DFT results

C1 N2 Nb1 Ta2 in Amm2 | PBE | formation energy per atom: -0.91 eV per atom
magnesium metatitanate in P4mm | optB88-vdW | calculated bandgap: 2.93 eV [measured: MgTiO3 (geikielite, R-3): band gap = 3.7 eV]
Al4 Pt3 Rh1 in R3 | PBEsol | formation energy per atom: -1.02 eV per atom
CdZnF4 in Cmmm, at 12 GPa | PBEsol+D3 | calculated bandgap: 3.25 eV
Al1 Ga1 N2 in P3m1, -1% biaxial strain in the (0001) plane | PET-OMat-S (machine-learned potential) | E(ε) − E(0): 3.100 meV/atom | mean biaxial stress (tension positive): -4.519 GPa
anatase (titania), +4.5% shear strain between [100] and [001] | PBEsol | average nearest-neighbor distance: 1.927 Å | shortest bond length from Ti to its first coordination sphere: 1.925 Å | distance from Ti to its farthest first-shell neighbor: 1.989 Å
rock-salt TiC in Fm-3m, +1.5% biaxial strain in the (001) plane, other dimensions held | PBEsol | lowest optical phonon frequency at Γ (imaginary shown as negative): 498.9 cm⁻¹
Br1 Cd2 Sb1 in P3m1 | SevenNet-0 (machine-learned potential) | atomic volume: 36.2 Å3/atom